Computed values

ZnGeAsP in I212121 by r²SCAN => mean atomic volume 21.2 Å³ per atom
SrZnO2 in Pnma by Boltzmann equation in the hybrid HSE06 => ratio of coherences' conductivity κC to total lattice thermal conductivity at 300 K (Boltzmann equation, HSE06) 6.63 %, κL anisotropy (max/min) at 300 K from the HSE06 phonon BTE 1.62, min. principal κL (300 K, BTE, HSE06) 3.83 W/m·K, mean relative phonon linewidth at 300 K (HSE06) 2.8 %, average lattice thermal conductivity at 300 K (HSE06) 4.98 W/m·K
Zr₅MnSb₂ in I4/mcm, No. 140 by r²SCAN, for the best-conducting or the mean polarisation (remark: above a zero of ε1 at 1.09 eV that is too damped to count) => ħω_p of the lowest plasmon (most conductive polarisation or polarisation average) 17.15 eV
Cu₂In₂TeS₃ in C2, No. 5 by Boltzmann equation in r²SCAN => r2SCAN coherence fraction κC/(κP + κC) at 300 K 1.51 %, ratio of κL in the most conductive direction to that in the least conductive at 300 K (Boltzmann transport, r²SCAN) 1.11, smallest eigenvalue of the κL tensor at 300 K (r2SCAN-BTE) 6.00 W/m·K, mean relative phonon linewidth at 300 K (r2SCAN) 2.6 %, average κL at 300 K (BTE, r2SCAN) 6.28 W/m·K